Simulation summary

[TASK] cubic CaSnSr in F-43m, (110) facet, 10.9 Å thick film: electron affinity (EA) = 1.78 eV
[PET-OMat-S (machine-learned potential)] orthorhombic Co4HfSc3 in Pmmm, neutral Sc-on-Hf antisite defect (Sc_Hf), 32-site supercell, all Δμ = 0 relative to the elemental phases: defect formation energy = 0.17 eV
[HSE] orthorhombic Nb2Ta in Cmmm, neutral Ta-on-Nb antisite defect (Ta_Nb) (next to 8 Nb), simulation box of 24 atoms: density of electronic states g(E) within roughly 0.4 eV on either side of the Fermi level = 1.161 states/eV per atom
[r²SCAN] W6Mo in C2/m: formation enthalpy = 0.00 eV atom⁻¹
[r²SCAN] monoclinic Co7IrNi2 in C2/m: formation enthalpy = 0.02 eV atom⁻¹
[r²SCAN] Cu2HgGeS2Te2 in Fmm2: bulk elastic modulus = 58 GPa
[r2SCAN+SOC] hexagonal Hf6In2Pd in P-62m, Sn-for-In substitution (Sn_In), on 1 of 6 sublattice sites: density of electronic states g(E) within roughly 0.4 eV on either side of the Fermi level = 0.813 states/eV per atom
[PET-OMat-S (machine-learned potential)] InGa4As5 in Cm, (010) surface, 8.1 Å film: surface formation energy = 0.51 J/m²
[GGA-PBEsol] tetragonal MgSc2Zn in P4/mmm: volume = 20.4 Å^3/atom
[r2SCAN+rVV10] monoclinic InSbSn2Te5 in P21: mean interlayer spacing ⟨d⟩ = 9.765 angstrom
[N12] tetragonal Ba2NbO6Tl in I4/m, In-for-Tl substitution (In_Tl), on 1 of 4 sublattice sites (remark: doubtful: it includes the strain energy of another functional's geometry): substitution energy E_sub = -2.57 eV
[GGA-PBEsol] tetragonal Ca3Pt4Y in I4/mmm, neutral Y vacancy (V_Y), simulation box of 32 atoms: density of electronic states g(E) within roughly 0.4 eV on either side of the Fermi level = 0.311 states/eV per atom
[PBE0] tetragonal BiGa2Ir4Nb4Sb in I-4: bulk elastic modulus = 194 GPa
[vdW-DF3-opt2] monoclinic C5Si7 in Pm, neutral C vacancy (V_C) (site 1 of 5), simulation box of 48 atoms: density of electronic states g(E) within roughly 0.4 eV on either side of the Fermi level = 0.187 states/eV per atom
[LDA] triclinic C4Ge3Si7 in P1, neutral Si vacancy (V_Si) (site 5 of 7), simulation box of 28 atoms: density of electronic states g(E) within roughly 0.4 eV on either side of the Fermi level = 0.154 states/eV per atom
[optB88-vdW] triclinic Cl4NV in P-1, neutral interstitial N (N_i), simulation box of 36 atoms: total spin moment ms of the cell = 3 μ_B, largest local magnetic moment (spin contribution) = 1.699 μ_B